monoclinic sodium gadolinium palladium oxide (NaGdPdO3) [C2/m, No. 12] by r²SCAN -> spacing between the uppermost valence band and the next one of like spin 0.07 eV